DFT results

Compound	Space group	System	Theory	Average DOS within approximately ±0.2 eV of the Fermi level [states/eV per atom]
La3IrPt2	C2/m, no. 12	(100) facet, 13.7 Å thin film	PBEsol	0.643